Calculated properties

r²SCAN+rVV10 predicts that orthorhombic Te2 Y5 Zn2 in Cmcm, No. 63 has an electrons per atom (filled shells, Te 5p) of 4.5 and a band centre from the Fermi level (filled shells, Te 5p) of -4.21 eV.